Computed values

Task: estimate the r2SCAN+rVV10 result for Nd-doped anatase TiO2 with 2 Nd substituting for Ti and 1 oxygen vacancy per 16 formula units (lowest in energy of the arrangements tried, cell shape and volume relaxed, space group P1) (remark: not checked against measurements; the anatase cell is partly reconstructed; functionals give different space groups).
Answer: greatest distance of any Ti atom from its ideal site 0.58 angstrom